Simulation summary

Calculations on oxygen at the nitrogen position (next to 1 In, 2 Sc and 3 Y) in tetragonal InScY$_2$N$_4$ (No. 119) (1-in-16 replacement) with DFT (PBE) (remark: doubtful) yield a ΔE$_{sub}$ of -2.79 eV.
With DFT (PBE), we obtain for the (111) surface of NiSi2 (Fm-3m) (6.3 Å film) a mean nearest-neighbour (NN) spacing of 2.328 Å, a geometric slab thickness excluding atomic radii of 4.436 Å and a minimum atomic pair distance r$_{min}$ of 2.327 Å.
Calculations on the (11-20) surface of In2GaAs3 (P3m1) (6.3 Å film) with DFT (PBEsol) yield an ionization potential (IP) of 4.97 eV.
With DFT (PBE), we obtain for a (100)-cut slab of Pd$_2$CaAs$_2$ (~9 Å thick, indexed on the ordered crystal's axes, outermost As replaced by Si) (remark: doubtful) an electronic density of states near the Fermi level (within about 0.2 eV) of 0.601 states/eV per atom.